DFT results

Crystal & Case & Method & Remark & O 1s binding energy (referenced to the vacuum level of the adsorbate-free surface, calibrated to one measured line) [eV] & O 1s BE shift from the substrate signal [eV] \\
\hline
amorphous SiO$_2$ (OSiMe3: 2.1 nm⁻², OH: 2.1 nm⁻²) & O atom (in C11H20O2; bonded to C, and to Si of the surface; accepting an H bond from O) of reacted 2,2,6,6-tetramethyl-3,5-heptanedione (enol) (turned into C12H23O2 (with CH3 from the slab, on Si)), 0.69 nm⁻² coverage & PBEsol ΔSCF on r2SCAN+rVV10 geometries & its lab check passed, but had no case like this; one small patch, and a learned potential made the glass; the surface is metastable, as it has a lower form; other products may be lower & 536.60 & -0.94 \\
($\bar{1}$11)-oriented monoclinic HfO$_2$ with a hydroxylated surface holding 2.3 terminal OH, 2.3 bridged OH and 2.3 H$_2$O per square nanometre & surface O atom (bonded to 3 Hf, and to Hf of the adsorbate; 1.2 Å below the adsorbate-free surface's top heavy atom) beside intact adsorbed HfCl4, 0.76 nm⁻² coverage & HSE06 ΔSCF on r2SCAN+rVV10 geometries & its lab check passed, but had no case like this; a bond of the surface opens & 535.33 & 0.61 \\
hydroxylated α-Al$_2$O$_3$(0001) surface with 15.3 bridging OH groups per nm² & O atom (in a molecule with no bond to the surface; bonded to C and Si; one of 3 alike) of intact adsorbed (3-aminopropyl)triethoxysilane, 0.73 nm⁻² coverage & PBEsol ΔSCF on r2SCAN+rVV10 geometries & its lab check passed, but had no case like this & 537.24 & 2.90 \\